[r2SCAN+U] Cl2I4NaU [C2, No. 5]: electron DOS mass mde = 11 m0, conduction band effective density of states Nc at 300 K = 8.8e+20 cm^-3, separation between the lowest conduction band and the next one of the same spin = 0.04 eV, effective mass of holes = 2.6 m0, valence-band density-of-states effective mass = 6.8 m0, NV (300 K) = 4.4e+20 cm^-3
[r²SCAN] CuNbPt2 [P4/mmm, No. 123]: partial DOS of Nb 4d states at EF per eV and Nb atom = 1.00, partial DOS of Pt 5d states at EF per eV and Pt atom = 0.45, partial DOS of Cu 3d states at EF per eV and Cu atom = 0.21